First-principles data

Within PET-OMat-S (machine-learned potential), titanium substituting for plutonium (Ti_Pu) in PuCl₃ (plutonium(III) chloride) [#176] (1 in 6) (remark: doubtful: it relaxed to a cell whose proportions differ from the given one's by over 8%) is found to have a substitution energy E_sub of 2.5 eV.
Within optPBE-vdW, Ga substituting for Ta (6-fold site) in TaN [P-62m] (1 in 18) (remark: doubtful: it includes the strain energy of another functional's geometry) is found to have a substitution energy E_sub of 4.2 eV.
Fe substituting for Mn (site 2 of 4) in Mn13Si3 [Pm-3m] (1 in 26) was studied in PBEsol (remark: doubtful), where its substitution energy E_sub equals 0.4 eV.
Within LDA, tin substituting for gallium (Sn_Ga) in Na₃GaI₄ (sodium gallium iodide) [#139] (1 in 4) (remark: doubtful: it includes the strain energy of another functional's geometry) is found to have a substitution energy E_sub of 1.4 eV.
Within MACE-MPA-0 (machine-learned potential), indium substituting for tin (In_Sn) (next to 4 S and 2 Te) in PtSn₃S₆Te₂ [#8] (1 in 12) is found to have a substitution energy E_sub of 0.0 eV.
Cd substituting for Mg in SrMgIn2Al [I-4m2] (1 in 5) was studied in HSE06, where its substitution energy E_sub equals 0.1 eV.
Ge substituting for Sb (site 4 of 4) in CdIn4Sb4S [Cm] (1 in 12) was studied in r2SCAN, where its substitution energy E_sub equals 1.1 eV.
Zinc substituting for gallium (Zn_Ga) in ZrNbGa intermetallic [#139] (1 in 10) was studied in BEEF-vdW (remark: doubtful: it includes the strain energy of another functional's geometry), where its substitution energy E_sub equals 1.1 eV.
Within HSE06, zinc substituting for gallium (Zn_Ga) (site 2 of 3) in Y₂Pt₃PdGa₄ intermetallic [#21] (1 in 12) is found to have a substitution energy E_sub of 0.5 eV.
Within LDA, oxygen substituting for phosphorus (O_P) in In₃NP₂ [#119] (1 in 10) (remark: doubtful: it includes the strain energy of another functional's geometry) is found to have a substitution energy E_sub of -2.3 eV.
Within SevenNet-0 (machine-learned potential), tantalum substituting for uranium (Ta_U) in Ba₃UAgS₆ (barium uranium silver sulfide) [#167] (1 in 4) is found to have a substitution energy E_sub of 1.5 eV.
Within HSE06, tungsten substituting for niobium (W_Nb) in orthorhombic potassium metaniobate (1 in 6) (remark: doubtful: it includes the strain energy of another functional's geometry) is found to have a substitution energy E_sub of 3.0 eV.
Within r2SCAN, zirconium substituting for niobium (Zr_Nb) in Nb₄FeP (niobium iron phosphide) [#124] (1 in 16) is found to have a substitution energy E_sub of -0.1 eV.
Within SevenNet-l3i5 (machine-learned potential), V substituting for Ti in TiNb2Mo5 [I4/mmm] (1 in 4) is found to have a substitution energy E_sub of 0.5 eV.
Titanium substituting for vanadium (Ti_V) in MgVO₃ (magnesium vanadium oxide) [#63] (1 in 6) was studied in r²SCAN+rVV10, where its substitution energy E_sub equals -1.8 eV.
Within HSE06, Zr substituting for Ta in Ta3W5 [Im-3m] (1 in 12) is found to have a substitution energy E_sub of 1.2 eV.
Within r2SCAN, chlorine substituting for phosphorus (Cl_P) (6-fold site) in monoclinic tungsten diphosphide (1 in 24) is found to have a substitution energy E_sub of 2.4 eV.
Antimony substituting for germanium (Sb_Ge) (3-fold site) in ZrGe₂N₄ [#160] (1 in 8) was studied in PET-OMat-S (machine-learned potential), where its substitution energy E_sub equals 1.1 eV.
Within PET-OMat-S (machine-learned potential), palladium substituting for platinum (Pd_Pt) (4-fold site) in La₂IrPt₃Si₄ (lanthanum iridium platinum silicide) [#115] (1 in 12) is found to have a substitution energy E_sub of 0.4 eV.
Sb substituting for Ni in NiTiO3 [R3c] (1 in 8) was studied in PBEsol (remark: not the ground state; doubtful: two programs disagree under PBEsol), where its substitution energy E_sub equals 0.9 eV.
Iron substituting for germanium (Fe_Ge) in α-quartz germanium(IV) oxide (1 in 9) was studied in PBEsol (remark: doubtful: two programs disagree under PBEsol), where its substitution energy E_sub equals 2.6 eV.
Within r²SCAN+rVV10, Co substituting for Ag in AgCu2PS4 [Pmn21] (1 in 4) (remark: doubtful: it includes the strain energy of another functional's geometry) is found to have a substitution energy E_sub of 0.2 eV.
Within BEEF-vdW, Hf substituting for Sc in Sc2RhGa8 [Cmmm] (1 in 6) (remark: doubtful: it includes the strain energy of another functional's geometry) is found to have a substitution energy E_sub of 0.6 eV.
Within r2SCAN, fluorine substituting for nitrogen (F_N) (site 3 of 3) in NbTi₅C₃N₃ [#156] (1 in 12) (remark: doubtful) is found to have a substitution energy E_sub of -0.9 eV.